Q: What does PBEsol give for TiWCr2N2 in P4mm?
A: The bulk modulus K is 318 GPa.

Task: estimate the PBEsol result for Hf$_3$ZrTi$_4$Mn$_4$Ru$_4$ in P$\bar{4}$3m.
Answer: bulk modulus K 198 GPa

Task: estimate the PBEsol result for Sc$_5$Ir$_4$In in P4/mmm.
Answer: bulk modulus K 128 GPa

Task: estimate the MACE-MPA-0 (machine-learned potential) result for Ti2RhSi2 in P4/mbm.
Answer: bulk modulus K 154 GPa

Q: What does HSE06 give for La$_8$Bi$_2$AsP$_3$Te$_2$ in C2/m?
A: The bulk modulus K is 65 GPa.

Q: What does PET-OMat-S (machine-learned potential) give for CaRuB in P4/nmm?
A: The bulk modulus K is 43 GPa.

Q: What does MACE-MPA-0 (machine-learned potential) give for Si$_2$S$_3$O in C2?
A: The bulk modulus K is 32 GPa.

Task: estimate the PBEsol result for Sc$_4$ZrAg in P4/mmm.
Answer: bulk modulus K 69 GPa

Task: estimate the PET-OMat-S (machine-learned potential) result for Ta$_2$Nb$_2$V$_3$C$_7$ in R$\bar{3}$m.
Answer: bulk modulus K 287 GPa

Task: estimate the AFQMC result for antifluorite K$_2$O.
Answer: bulk modulus K 32 GPa

Task: estimate the PBEsol result for Sc$_9$ZrIn$_2$ in P4/mmm.
Answer: bulk modulus K 66 GPa

Task: estimate the r2SCAN+D3(BJ) result for Al3InSe4 in Cm.
Answer: bulk modulus K 29 GPa

Q: What does PET-OMat-S (machine-learned potential) give for Fe$_2$Pt$_2$Ni$_3$ in I4/mmm?
A: The bulk modulus K is 178 GPa.

Task: estimate the PET-OMAD-S (machine-learned potential) result for Ca$_2$Pt$_2$In$_3$Sn in Cm.
Answer: bulk modulus K 73 GPa

Q: What does PET-MAD-S 1.6+D3(BJ) (machine-learned potential) give for In3Al2As3Sb2 in Imm2?
A: The bulk modulus K is 56 GPa.

Q: What does HSE06 give for Sc$_4$AsP$_2$Se in P4/mmm?
A: The bulk modulus K is 100 GPa.

Task: estimate the MACE-MPA-0 (machine-learned potential) result for Zr$_2$V$_3$W in R$\bar{3}$m.
Answer: bulk modulus K 133 GPa

Q: What does SevenNet-l3i5 (machine-learned potential) give for Au$_5$In in R32?
A: The bulk modulus K is 117 GPa.

Q: What does PBEsol give for Rb$_2$TeO$_2$F$_4$ in I4/m?
A: The bulk modulus K is 13 GPa.

Q: What does PBEsol give for GaSi$_3$C$_3$N in Pm?
A: The bulk modulus K is 215 GPa.

Q: What does PBEsol give for BaAlInPo$_4$ in I222?
A: The bulk modulus K is 24 GPa.

Task: estimate the PBEsol result for Li$_2$BaAs$_2$ in I4/mmm.
Answer: bulk modulus K 42 GPa

Q: What does PBEsol give for HfLi$_4$Hg in C2/m?
A: The bulk modulus K is 32 GPa.

Task: estimate the PET-OMat-S (machine-learned potential) result for Y$_3$BiTe$_2$ in C2/m.
Answer: bulk modulus K 57 GPa